[HSE12s] TiNi4(110) (I4/m, No. 87), 11.9 Å film (remark: doubtful: it includes the strain energy of another functional's geometry): surface energy γ = 2.19 J m-2
[MACE-MPA-0 (machine-learned potential)] SrCa2Zn3 (P4/mmm), (110) surface, 10.4 Å film: surface energy γ = 0.52 J m-2
[GGA-PBEsol] LaYBC2 (I4mm), (100) surface, 9.4 Å film (remark: doubtful: the cell's symmetry or starting geometry may have kept it from a lower structure): surface energy γ = 1.59 J m-2
[vdW-DF-C09] alpha-LiBi(110), 16.5 Å film (remark: doubtful): surface energy γ = 0.57 J m-2
[optB88-vdW] YRu2GeSi(100) (I4mm, No. 107), 8.3 Å film (remark: doubtful: it includes the strain energy of another functional's geometry): surface energy γ = 2.15 J m-2
[rVV10] palladium(0001) (R-3m, No. 166), 6.8 Å film (remark: doubtful: it includes the strain energy of another functional's geometry): surface energy γ = 1.54 J m-2 [measured: Pd (fcc, Fm-3m): mean surface energy 2.1 J/m²]
[HSE] Hf6ZrTi2(11-20) (P6/mmm, No. 191), 9.7 Å film (remark: doubtful: it includes the strain energy of another functional's geometry): surface energy γ = 2.02 J m-2
[GGA-PBEsol] Mg2Y3Au3In(010) (Amm2, No. 38), 6.5 Å film: surface energy γ = 1.42 J m-2
[HISS] HfMo2N3(10-10) (P6_322, No. 182), 13.0 Å film (remark: doubtful: it includes the strain energy of another functional's geometry): surface energy γ = 2.57 J m-2
[PET-OMAD-S (machine-learned potential)] L21 TiRu2Ge(110), 6.4 Å film: surface energy γ = 2.38 J m-2
[optPBE-vdW] Mn5Ge(100) (Cmmm, No. 65), 7.4 Å film (remark: doubtful: it includes the strain energy of another functional's geometry): surface energy γ = 2.62 J m-2
[GGA-PBEsol] TaNi2Al(110) (Fm-3m, No. 225), 8.4 Å film: surface energy γ = 2.27 J m-2